1. MnMoN [Pmn21]: DFT (PBEsol) modulus of rigidity 117 GPa, Young's modulus E 303 GPa
2. Zr₂P₃NO₁₃ [Cc]: r2SCAN meta-GGA modulus of rigidity 46 GPa, Young's modulus E 121 GPa